Relaxed structures from a DFT study of these cases:
- an S vacancy with added 2 H near the interface of amorphous Al2O3 on monolayer MoS2
- an S vacancy near the interface of amorphous Al2O3 on monolayer MoS2

They can include metastable forms and reference structures, such as a clean host or a free molecule. Learned potentials proposed many of the starting structures, and made any amorphous part.

A periodic cell (Al60H10Mo16O94S31, charge +1, net moment 1 μB), relaxed in r2SCAN+rVV10:
211
Lattice="12.6898 0 0 0 10.9897 0 0 0 19.6064" pbc="T T T"
S 3.821 6.963 1.437
S 3.792 1.502 1.515
S 2.182 4.233 1.519
S 5.397 4.24 1.509
S 0.589 6.953 1.505
S 6.956 6.952 1.532
S 2.176 9.775 1.471
S 5.413 9.759 1.466
S 0.573 1.517 1.617
S 6.974 1.498 1.55
S 10.129 1.48 1.571
S 8.546 4.229 1.569
S 11.709 4.23 1.558
S 10.109 6.978 1.562
S 8.553 9.722 1.557
S 11.689 9.721 1.571
Mo 2.258 6.021 3.048
Mo 3.826 8.851 2.96
Mo 2.209 0.592 3.079
Mo 5.373 0.571 3.08
Mo 8.537 0.563 3.121
Mo 11.71 0.558 3.134
Mo 3.789 3.344 3.073
Mo 6.948 3.321 3.12
Mo 10.133 3.316 3.129
Mo 0.62 3.354 3.14
Mo 5.327 6.04 3.057
Mo 8.527 6.057 3.122
Mo 11.709 6.061 3.103
Mo 0.621 8.804 3.074
Mo 6.94 8.798 3.082
Mo 10.126 8.803 3.132
H 2.292 7.834 3.165
H 3.755 6.54 4.081
S 3.792 1.502 4.628
S 0.648 6.948 4.649
S 6.873 6.973 4.638
S 2.254 9.717 4.593
S 5.336 9.686 4.617
S 0.628 1.493 4.674
S 6.936 1.476 4.67
S 10.127 1.476 4.685
S 8.536 4.227 4.69
S 2.248 4.279 4.666
S 5.337 4.261 4.656
S 11.714 4.26 4.669
S 10.122 6.974 4.678
S 8.518 9.71 4.674
S 11.744 9.7 4.676
H 1.816 10.631 6.586
H 8.277 7.037 6.766
H 9.112 2.397 7.227
H 3.213 2.382 7.285
O 2.232 2.683 7.303
O 11.297 3.606 7.333
O 2.243 10.943 7.393
O 10.508 9.214 7.608
O 4.683 2.092 7.743
O 11.609 6.661 7.67
O 8.475 6.953 7.71
O 12.317 0.702 7.801
O 0.715 8.962 7.821
O 9.447 1.788 7.893
O 6.601 4.615 7.986
O 1.027 5.401 8.025
O 3.804 4.837 8.088
Al 11.955 4.977 8.114
Al 1.326 1.359 8.173
Al 11.291 2.132 8.228
Al 10.186 7.628 8.176
Al 11.955 9.938 8.194
Al 0.741 7.211 8.276
O 2.692 7.628 8.273
Al 5.204 3.66 8.389
Al 2.138 4.095 8.448
Al 2.499 9.433 8.446
O 4.502 9.946 8.417
Al 7.078 6.13 8.606
O 5.57 7.188 8.571
Al 5.114 0.669 8.682
Al 3.909 6.464 8.753
O 6.78 1.142 9.108
O 0.459 2.811 9.112
Al 8.492 1.481 9.38
Al 5.488 8.782 9.364
O 2.329 1.159 9.622
O 11.524 4.928 9.848
O 10.058 7.315 9.884
O 10.89 2.009 9.987
O 0.21 7.385 9.98
O 11.975 9.962 9.977
O 9.33 0.126 10.139
O 2.55 3.806 10.14
O 5.195 3.441 10.179
O 6.856 9.411 10.224
O 2.132 9.707 10.209
O 7.556 6.254 10.307
O 4.814 0.601 10.49
O 3.641 6.217 10.507
Al 1.528 2.413 10.614
O 7.97 2.647 10.629
Al 11.677 3.413 10.729
Al 11.206 0.352 10.807
Al 11.488 6.515 10.751
Al 3.08 0.208 10.938
Al 6.152 1.982 10.855
O 4.62 8.616 10.887
Al 0.548 8.924 10.886
Al 3.926 4.501 11.092
Al 8.197 10.184 11.063
Al 8.88 7.231 11.308
O 0.182 0.933 11.369
Al 3.382 7.611 11.629
Al 5.589 10.011 11.742
O 0.421 3.293 11.812
Al 6.781 5.686 11.78
O 9.12 8.919 11.839
O 7.012 0.249 11.98
O 10.475 3.65 12.049
O 2.567 1.732 12.123
Al 8.771 3.201 12.067
O 10.195 6.337 12.099
O 1.724 8.006 12.128
O 12.522 5.772 12.235
O 5.262 5.027 12.269
O 12.009 8.481 12.285
O 3.864 10.407 12.412
O 10.613 10.906 12.485
O 5.822 2.349 12.619
O 2.815 4.447 12.624
O 7.65 4.396 12.692
O 7.682 6.877 12.734
Al 0.725 1.589 12.902
Al 10.513 9.183 13.013
Al 0.949 4.494 13.073
Al 10.888 5.055 13.105
Al 0.425 7.24 13.118
O 8.775 1.875 13.199
O 6.162 9.094 13.189
O 3.966 7.187 13.315
Al 7.034 1.317 13.614
Al 3.162 2.771 13.595
Al 10.275 1.121 13.697
Al 6.035 3.891 13.68
O 1.378 0.095 13.804
Al 3.114 10.886 13.87
Al 3.33 5.658 14.013
O 11.961 1.615 14.067
O 1.428 2.922 14.117
Al 8.044 5.824 14.112
O 1.506 5.944 14.134
Al 4.867 8.453 14.164
O 12.129 4.422 14.294
O 9.586 4.921 14.321
O 4.286 3.955 14.47
O 9.426 8.719 14.462
O 3.704 1.363 14.649
O 12.051 7.222 14.648
O 6.828 2.693 14.819
O 6.494 5.331 14.815
Al 7.443 9.209 14.75
O 6.908 10.976 14.798
O 3.606 9.549 14.931
O 11.676 9.817 14.893
Al 0.205 0.042 15.094
O 9.743 0.501 15.209
Al 12.547 2.907 15.367
O 5.984 8.302 15.499
Al 0.017 5.719 15.649
O 8.4 6.666 15.731
O 3.587 5.926 15.824
Al 10.074 7.204 15.761
Al 9.871 4.429 16.035
Al 12.495 8.45 15.971
Al 9.99 9.869 16.013
O 10.76 2.898 16.21
Al 4.399 4.4 16.23
O 0.454 1.372 16.255
O 1.085 9.723 16.255
Al 4.048 1.512 16.399
O 10.97 5.755 16.401
O 8.208 9.696 16.427
O 0.636 4.189 16.462
Al 2.834 9.593 16.511
Al 7.033 0.097 16.637
Al 6.989 2.833 16.585
Al 7.052 5.595 16.604
O 0.927 7.085 16.605
Al 9.813 1.476 16.668
O 3.323 3.09 16.815
O 8.3 4.215 16.784
O 10.858 8.427 16.766
O 5.7 1.392 16.886
O 8.127 1.517 17.138
O 5.872 4.165 17.061
Al 2.59 6.683 17.12
O 2.984 0.27 17.196
Al 5.53 8.153 17.189
O 3.594 8.211 17.334
O 10.543 0.083 17.475
Al 1.927 3.891 17.599
Al 1.321 0.832 17.663
O 6.279 6.73 17.702
O 5.907 9.87 17.68
H 11.291 10.963 18.084
O 2.533 5.365 18.234
H 5.324 10.35 18.278
O 1.484 2.418 18.544
H 0.419 9.926 18.748
O 0.379 10.884 18.774
H 0.964 2.428 19.362

A periodic cell (Al60H10Mo16O94S31, charge +1, net moment 1 μB), relaxed in r2SCAN+rVV10:
211
Lattice="12.6898 0 0 0 10.9897 0 0 0 19.6064" pbc="T T T"
S 5.374 4.267 1.52
S 0.605 7.036 1.512
S 3.797 7.031 1.454
S 6.977 7.041 1.518
S 2.212 9.803 1.523
S 5.349 9.791 1.54
S 6.944 1.542 1.571
S 0.588 1.579 1.644
S 3.779 1.553 1.564
S 10.116 1.554 1.579
S 2.189 4.312 1.586
S 8.539 4.29 1.569
S 11.716 4.301 1.572
S 10.117 7.049 1.564
S 8.53 9.795 1.565
S 11.667 9.798 1.576
Mo 5.372 6.119 3.015
Mo 2.203 0.628 3.122
Mo 5.35 0.623 3.121
Mo 8.524 0.63 3.131
Mo 11.698 0.632 3.14
Mo 3.789 3.399 3.117
Mo 6.942 3.381 3.121
Mo 10.128 3.393 3.132
Mo 8.53 6.127 3.115
Mo 11.723 6.145 3.109
Mo 2.213 6.21 3.063
Mo 3.745 8.816 3.05
Mo 0.609 8.87 3.074
Mo 6.931 8.863 3.097
Mo 10.108 8.875 3.133
Mo 0.609 3.421 3.16
H 3.732 7.08 4.011
S 6.884 7.035 4.644
S 2.205 9.716 4.619
S 5.311 9.726 4.639
S 6.931 1.546 4.688
S 0.612 1.554 4.693
S 3.777 1.555 4.672
S 10.117 1.554 4.685
S 8.528 4.299 4.686
S 11.71 4.341 4.676
S 2.236 4.403 4.656
S 5.346 4.354 4.654
S 10.12 7.045 4.675
S 0.655 7.075 4.656
S 8.506 9.78 4.683
S 11.723 9.776 4.673
H 1.864 10.656 6.575
H 8.263 7.017 6.756
H 8.977 2.15 7.107
H 3.166 2.349 7.302
O 2.193 2.66 7.341
O 11.302 3.549 7.334
O 2.218 10.934 7.431
O 10.494 9.177 7.624
O 11.607 6.617 7.675
O 8.467 6.921 7.699
O 12.286 0.674 7.811
O 4.664 2.064 7.766
O 0.704 8.927 7.836
O 9.381 1.695 7.854
O 6.602 4.577 7.998
O 1.024 5.367 8.035
O 3.809 4.814 8.093
Al 11.953 4.927 8.105
Al 1.282 1.341 8.209
Al 11.184 2.057 8.161
Al 10.179 7.583 8.162
Al 11.943 9.901 8.19
Al 0.727 7.173 8.272
O 2.684 7.598 8.284
Al 5.204 3.63 8.387
Al 2.475 9.403 8.441
O 4.486 9.917 8.42
Al 2.152 4.085 8.452
Al 7.077 6.099 8.591
O 5.568 7.159 8.572
Al 5.102 0.635 8.681
Al 3.908 6.441 8.751
O 6.769 1.109 9.122
O 0.441 2.789 9.196
Al 8.487 1.439 9.387
Al 5.473 8.752 9.357
O 2.31 1.129 9.648
O 11.529 4.875 9.843
O 10.826 1.959 9.93
O 10.058 7.261 9.874
O 0.206 7.344 9.986
O 11.965 9.929 9.979
O 9.315 0.073 10.143
O 2.573 3.79 10.144
O 5.205 3.417 10.186
O 6.836 9.383 10.221
O 2.121 9.673 10.215
O 7.555 6.218 10.299
O 4.808 0.564 10.497
O 3.652 6.192 10.513
Al 1.565 2.41 10.631
O 7.97 2.608 10.63
Al 11.731 3.318 10.655
Al 11.488 6.452 10.729
Al 11.171 0.314 10.793
Al 6.154 1.951 10.845
Al 3.076 0.161 10.934
O 4.612 8.59 10.89
Al 0.535 8.89 10.877
Al 3.945 4.48 11.088
Al 8.18 10.137 11.058
Al 8.883 7.172 11.288
O 0.114 0.923 11.384
Al 3.379 7.584 11.631
Al 5.586 9.984 11.73
O 0.44 3.263 11.827
Al 6.788 5.644 11.769
O 9.1 8.862 11.819
O 7.016 0.21 11.983
O 10.511 3.579 12.015
O 2.563 1.695 12.134
Al 8.798 3.159 12.052
O 10.198 6.283 12.087
O 1.724 7.975 12.133
O 12.53 5.744 12.242
O 5.269 4.998 12.277
O 12.005 8.459 12.29
O 3.863 10.371 12.419
O 10.589 10.856 12.49
O 5.825 2.306 12.614
O 2.819 4.418 12.623
O 7.658 4.349 12.681
O 7.688 6.826 12.733
Al 0.71 1.565 12.896
Al 10.484 9.129 12.969
Al 0.955 4.468 13.07
Al 10.897 4.987 13.072
Al 0.419 7.223 13.111
O 8.784 1.843 13.198
O 6.174 9.062 13.177
O 3.965 7.158 13.335
Al 7.046 1.278 13.605
Al 3.16 2.731 13.591
Al 10.279 1.079 13.699
Al 6.053 3.841 13.654
O 1.378 0.069 13.804
Al 3.114 10.862 13.87
Al 3.334 5.614 13.997
O 11.967 1.578 14.086
O 1.435 2.896 14.129
Al 8.05 5.765 14.103
O 1.515 5.909 14.151
Al 4.88 8.436 14.155
O 12.137 4.392 14.295
O 9.595 4.856 14.298
O 4.301 3.913 14.44
O 9.453 8.675 14.452
O 3.704 1.336 14.662
O 12.092 7.225 14.657
Al 7.461 9.179 14.737
O 6.833 2.655 14.816
O 6.49 5.279 14.824
O 6.924 10.94 14.795
O 3.627 9.532 14.936
O 11.695 9.815 14.963
Al 0.222 0.036 15.108
O 9.749 0.48 15.219
Al 12.557 2.881 15.362
O 5.998 8.277 15.491
Al 0.025 5.705 15.617
O 8.415 6.614 15.718
Al 10.079 7.185 15.753
O 3.57 5.829 15.852
Al 9.898 4.395 16.014
Al 12.502 8.447 15.993
Al 10.02 9.848 16.021
O 10.796 2.871 16.221
Al 4.499 4.348 16.163
O 0.5 1.365 16.268
O 1.124 9.701 16.277
Al 4.08 1.473 16.407
O 10.988 5.73 16.368
O 8.23 9.652 16.413
O 0.672 4.188 16.457
Al 2.873 9.592 16.518
Al 7.062 0.059 16.635
Al 7.024 2.787 16.583
Al 7.089 5.548 16.609
O 0.939 7.052 16.625
Al 9.842 1.45 16.681
O 3.388 3.086 16.819
O 8.333 4.171 16.768
O 10.862 8.387 16.777
O 5.731 1.356 16.879
Al 2.608 6.721 17.031
O 8.154 1.478 17.142
O 5.914 4.117 17.08
O 3.011 0.252 17.214
Al 5.583 8.126 17.187
O 3.619 8.177 17.314
O 10.571 0.053 17.474
Al 1.936 3.76 17.54
Al 1.331 0.764 17.678
O 6.277 6.675 17.683
O 5.934 9.83 17.686
H 11.286 10.912 18.118
O 2.501 5.347 18.234
H 5.471 10.255 18.417
O 1.522 2.365 18.547
O 0.368 10.858 18.784
H 0.454 9.912 18.914
H 2.699 5.426 19.18
H 1.098 2.35 19.429

A periodic cell (Al60H10Mo16O94S31, charge +2), relaxed in r2SCAN+rVV10:
211
Lattice="12.6898 0 0 0 10.9897 0 0 0 19.6064" pbc="T T T"
S 5.192 4.337 1.423
S 0.426 7.048 1.419
S 6.758 7.04 1.432
S 3.598 7.065 1.37
S 2.045 9.814 1.442
S 5.154 9.812 1.438
S 3.594 1.579 1.46
S 6.761 1.573 1.467
S 9.933 1.566 1.485
S 1.977 4.342 1.464
S 8.349 4.313 1.472
S 11.525 4.313 1.474
S 9.926 7.064 1.468
S 8.345 9.808 1.466
S 11.497 9.813 1.481
S 0.389 1.586 1.552
Mo 8.336 0.65 3.032
Mo 2.019 0.652 3.025
Mo 5.173 0.65 3.02
Mo 3.596 3.444 2.995
Mo 6.752 3.412 3.026
Mo 9.936 3.407 3.038
Mo 8.335 6.144 3.027
Mo 2.041 6.187 2.961
Mo 5.146 6.166 2.963
Mo 11.533 6.155 3.014
Mo 3.601 8.847 2.971
Mo 0.438 8.883 2.984
Mo 6.735 8.877 2.998
Mo 9.928 8.89 3.037
Mo 11.51 0.643 3.056
Mo 0.418 3.433 3.067
H 3.593 7.067 3.95
S 0.477 7.075 4.545
S 2.033 9.747 4.524
S 0.428 1.566 4.604
S 3.601 1.596 4.557
S 6.748 1.571 4.585
S 9.922 1.567 4.596
S 8.34 4.317 4.595
S 2.048 4.406 4.557
S 5.148 4.375 4.555
S 11.513 4.353 4.586
S 6.698 7.062 4.556
S 9.936 7.061 4.581
S 5.147 9.764 4.553
S 8.32 9.795 4.581
S 11.542 9.782 4.584
H 2 2.942 6.374
H 1.908 10.627 6.577
H 8.349 6.977 6.768
H 9.111 2.284 7.177
O 2.205 2.692 7.283
O 11.405 3.571 7.318
H 3.879 2.074 7.379
O 2.308 10.937 7.403
O 10.543 9.203 7.63
O 11.644 6.651 7.671
O 8.519 6.923 7.719
O 12.358 0.687 7.822
O 4.772 2.03 7.779
O 0.76 8.954 7.831
O 9.483 1.773 7.904
O 6.653 4.589 8.016
O 1.064 5.392 8.041
O 3.828 4.785 8.123
Al 11.985 4.969 8.111
Al 1.347 1.317 8.214
Al 11.302 2.107 8.21
Al 10.223 7.616 8.194
Al 11.991 9.916 8.211
Al 0.772 7.201 8.285
O 2.732 7.605 8.285
O 4.573 9.895 8.434
Al 5.257 3.691 8.465
Al 2.123 4.081 8.537
Al 2.531 9.406 8.459
Al 7.135 6.11 8.63
O 5.609 7.14 8.591
Al 5.22 0.551 8.761
Al 3.938 6.434 8.772
O 6.831 1.155 9.087
O 0.57 2.812 9.143
Al 8.543 1.473 9.403
Al 5.548 8.723 9.399
O 2.429 1.169 9.609
O 11.571 4.908 9.848
O 10.104 7.299 9.901
O 10.96 1.998 9.977
O 0.252 7.372 9.988
O 12.028 9.951 9.991
O 9.378 0.122 10.162
O 5.235 3.392 10.21
O 2.617 3.784 10.189
O 6.908 9.407 10.23
O 2.175 9.71 10.213
O 7.604 6.247 10.33
O 4.877 0.57 10.521
O 3.686 6.192 10.525
Al 1.594 2.386 10.654
O 8.012 2.627 10.654
Al 11.733 3.401 10.744
Al 11.266 0.342 10.82
Al 11.536 6.494 10.766
Al 6.213 1.955 10.915
O 4.674 8.587 10.914
Al 0.595 8.905 10.905
Al 3.127 0.191 10.96
Al 3.98 4.489 11.141
Al 8.253 10.169 11.09
Al 8.94 7.224 11.338
O 0.262 0.925 11.364
Al 3.437 7.583 11.66
O 0.474 3.276 11.832
Al 6.842 5.678 11.811
Al 5.635 9.988 11.775
O 9.182 8.913 11.868
O 7.054 0.244 11.986
O 2.63 1.713 12.134
Al 8.821 3.186 12.093
O 10.527 3.627 12.061
O 10.248 6.311 12.11
O 1.777 7.987 12.133
O 12.576 5.752 12.244
O 5.322 5.011 12.283
O 12.063 8.466 12.3
O 3.909 10.386 12.427
O 10.679 10.903 12.496
O 5.867 2.334 12.659
O 2.872 4.43 12.655
O 7.702 4.38 12.714
O 7.743 6.867 12.76
Al 0.776 1.574 12.922
Al 1 4.476 13.097
Al 10.94 5.035 13.124
Al 0.477 7.22 13.132
Al 10.585 9.183 13.057
O 8.822 1.855 13.216
O 6.213 9.077 13.211
O 4.021 7.164 13.34
Al 3.22 2.752 13.625
Al 10.326 1.109 13.715
Al 7.087 1.305 13.654
Al 6.092 3.879 13.716
O 1.428 0.077 13.812
Al 3.164 10.862 13.891
Al 3.378 5.641 14.047
O 12.012 1.601 14.076
O 1.484 2.901 14.132
Al 8.101 5.813 14.142
O 1.557 5.93 14.15
Al 4.923 8.429 14.192
O 12.183 4.403 14.309
O 9.639 4.903 14.341
O 4.343 3.939 14.497
O 9.471 8.708 14.489
O 3.758 1.34 14.668
O 12.1 7.2 14.659
O 6.888 2.681 14.85
O 6.549 5.32 14.838
Al 7.503 9.191 14.783
O 6.963 10.957 14.823
O 3.656 9.524 14.949
O 11.726 9.792 14.876
Al 0.253 0.02 15.102
O 9.797 0.484 15.226
Al 12.596 2.889 15.386
O 6.041 8.284 15.524
Al 0.068 5.701 15.668
O 3.64 5.91 15.848
O 8.455 6.651 15.759
Al 10.128 7.189 15.789
Al 12.549 8.429 15.977
Al 10.037 9.854 16.038
Al 9.923 4.414 16.058
O 10.813 2.882 16.226
O 0.5 1.349 16.262
Al 4.45 4.384 16.262
O 1.131 9.706 16.26
Al 4.102 1.491 16.42
O 11.025 5.739 16.422
O 0.689 4.172 16.476
Al 2.881 9.573 16.527
O 8.26 9.681 16.459
Al 7.043 2.818 16.617
Al 7.105 5.58 16.633
O 0.98 7.069 16.619
Al 7.085 0.08 16.667
Al 9.865 1.462 16.687
O 3.376 3.069 16.837
O 8.354 4.201 16.811
O 10.919 8.418 16.78
O 5.753 1.376 16.91
O 5.926 4.151 17.089
Al 2.642 6.669 17.141
O 3.032 0.25 17.211
O 8.181 1.501 17.164
Al 5.582 8.139 17.215
O 3.645 8.196 17.355
O 10.598 0.067 17.49
Al 1.979 3.873 17.614
Al 1.37 0.815 17.671
O 6.331 6.715 17.73
O 5.96 9.854 17.711
H 11.34 10.947 18.105
O 2.593 5.345 18.249
H 5.362 10.335 18.292
O 1.526 2.4 18.554
H 0.436 9.901 18.691
O 0.428 10.857 18.777
H 0.925 2.43 19.316

A periodic cell (Al60H10Mo16O94S31, charge +2), relaxed in r2SCAN+rVV10:
211
Lattice="12.6898 0 0 0 10.9897 0 0 0 19.6064" pbc="T T T"
S 0.65 6.922 1.534
S 3.83 6.933 1.49
S 2.261 9.703 1.535
S 5.388 9.703 1.545
S 10.156 1.449 1.596
S 3.822 1.465 1.578
S 6.987 1.457 1.594
S 2.222 4.212 1.588
S 5.422 4.209 1.56
S 8.575 4.189 1.599
S 11.751 4.193 1.588
S 6.987 6.914 1.554
S 10.149 6.939 1.584
S 8.571 9.691 1.581
S 11.719 9.688 1.589
S 0.628 1.474 1.651
Mo 2.247 0.533 3.133
Mo 5.394 0.532 3.139
Mo 3.826 3.317 3.131
Mo 5.375 6.041 3.089
Mo 8.565 6.021 3.148
Mo 11.759 6.034 3.128
Mo 2.264 6.062 3.083
Mo 3.827 8.734 3.064
Mo 0.666 8.761 3.086
Mo 6.961 8.759 3.109
Mo 10.153 8.768 3.149
Mo 8.565 0.529 3.151
Mo 11.741 0.525 3.152
Mo 0.651 3.313 3.175
Mo 6.981 3.289 3.158
Mo 10.167 3.284 3.156
H 3.824 6.959 4.059
S 2.266 9.62 4.622
S 0.653 1.447 4.704
S 6.974 1.444 4.711
S 10.162 1.441 4.708
S 3.815 1.466 4.687
S 8.576 4.194 4.721
S 11.751 4.229 4.696
S 2.271 4.285 4.682
S 5.376 4.253 4.689
S 6.925 6.945 4.67
S 10.164 6.943 4.696
S 0.702 6.958 4.658
S 5.366 9.641 4.661
S 8.547 9.673 4.697
S 11.773 9.666 4.686
H 1.737 10.616 6.603
H 8.256 7.046 6.769
H 9.084 2.404 7.225
H 3.19 2.373 7.29
O 2.209 2.677 7.307
O 11.274 3.6 7.336
O 2.21 10.936 7.381
O 10.485 9.206 7.604
O 4.665 2.086 7.74
O 11.596 6.655 7.669
O 8.46 6.947 7.709
O 12.292 0.696 7.796
O 0.695 8.956 7.816
O 9.42 1.782 7.88
O 6.589 4.607 7.979
O 1.012 5.394 8.019
O 3.792 4.832 8.082
Al 11.939 4.97 8.113
Al 1.299 1.353 8.173
Al 11.258 2.12 8.219
Al 10.169 7.62 8.172
Al 11.932 9.931 8.185
Al 0.723 7.204 8.269
O 2.675 7.622 8.264
Al 5.192 3.654 8.381
Al 2.128 4.095 8.439
Al 2.48 9.428 8.433
O 4.478 9.943 8.405
Al 7.063 6.123 8.598
O 5.554 7.181 8.562
Al 5.1 0.662 8.675
Al 3.893 6.461 8.743
O 6.764 1.143 9.11
O 0.429 2.802 9.124
Al 5.466 8.776 9.348
Al 8.48 1.48 9.377
O 2.309 1.151 9.619
O 11.514 4.923 9.848
O 10.043 7.303 9.88
O 10.859 2 9.981
O 0.199 7.378 9.977
O 11.955 9.955 9.969
O 9.314 0.116 10.131
O 2.535 3.799 10.132
O 5.183 3.437 10.173
O 6.83 9.414 10.205
O 2.117 9.697 10.2
O 7.538 6.245 10.304
O 4.798 0.589 10.485
O 3.627 6.213 10.5
Al 1.515 2.409 10.607
O 7.957 2.646 10.627
Al 11.67 3.398 10.71
Al 11.476 6.509 10.743
Al 11.182 0.343 10.798
Al 6.143 1.975 10.84
Al 3.064 0.192 10.924
O 4.606 8.611 10.879
Al 0.531 8.923 10.871
Al 8.172 10.177 11.041
Al 3.912 4.496 11.074
Al 8.86 7.213 11.295
O 0.154 0.921 11.37
Al 3.367 7.611 11.618
Al 5.575 10.01 11.723
O 0.406 3.282 11.813
Al 6.761 5.68 11.774
O 9.08 8.904 11.821
O 7.002 0.243 11.97
O 10.467 3.644 12.041
O 2.549 1.72 12.12
Al 8.763 3.194 12.062
O 10.182 6.341 12.099
O 1.713 8.008 12.125
O 12.511 5.772 12.239
O 5.243 5.02 12.264
O 11.991 8.478 12.274
O 3.849 10.396 12.406
O 10.592 10.885 12.485
O 5.813 2.334 12.607
O 2.794 4.441 12.607
O 7.63 4.386 12.695
O 7.661 6.862 12.74
Al 0.708 1.581 12.893
Al 10.473 9.152 12.964
Al 0.934 4.492 13.06
Al 10.87 5.049 13.093
Al 0.414 7.25 13.106
O 8.767 1.87 13.198
O 6.157 9.094 13.173
O 3.952 7.182 13.318
Al 7.027 1.305 13.601
Al 3.142 2.755 13.574
Al 6.03 3.866 13.646
Al 10.262 1.104 13.693
O 1.367 0.092 13.811
Al 3.102 10.884 13.86
Al 3.32 5.638 13.976
O 11.953 1.603 14.076
O 1.415 2.922 14.117
Al 8.013 5.803 14.117
O 1.503 5.933 14.14
Al 4.863 8.457 14.145
O 12.116 4.424 14.295
O 9.568 4.913 14.313
O 4.28 3.936 14.423
O 9.439 8.697 14.452
O 3.691 1.361 14.648
O 12.084 7.252 14.648
Al 7.44 9.205 14.728
O 6.809 2.685 14.816
O 6.453 5.307 14.838
O 6.91 10.969 14.79
O 3.604 9.549 14.926
O 11.681 9.839 14.952
Al 0.197 0.07 15.102
O 9.738 0.505 15.215
Al 12.538 2.911 15.354
O 5.981 8.296 15.483
Al 0.007 5.735 15.613
O 8.377 6.652 15.736
O 3.568 5.863 15.832
Al 10.045 7.215 15.762
Al 9.878 4.429 16.021
Al 12.483 8.474 15.982
Al 10.002 9.872 16.011
Al 4.5 4.382 16.137
O 10.777 2.903 16.214
O 0.477 1.394 16.268
O 1.096 9.739 16.3
Al 4.068 1.504 16.389
O 10.969 5.766 16.372
O 8.213 9.679 16.41
O 0.656 4.219 16.455
Al 2.852 9.617 16.508
Al 7.049 0.089 16.627
Al 7.006 2.818 16.583
Al 7.065 5.581 16.625
O 0.926 7.08 16.618
Al 9.825 1.482 16.672
O 3.383 3.118 16.806
O 8.312 4.204 16.778
O 10.846 8.418 16.775
O 5.715 1.382 16.88
Al 2.597 6.747 17.006
O 8.138 1.509 17.139
O 5.892 4.147 17.093
O 3.005 0.279 17.201
Al 5.564 8.159 17.177
O 3.601 8.206 17.312
O 10.56 0.087 17.468
Al 1.927 3.782 17.522
Al 1.318 0.772 17.663
O 6.248 6.71 17.702
O 5.92 9.864 17.68
H 11.239 10.946 18.143
O 2.48 5.377 18.232
H 5.362 10.338 18.306
O 1.52 2.382 18.539
H 0.401 9.902 18.779
O 0.416 10.859 18.826
H 2.988 5.401 19.054
H 1.062 2.386 19.397
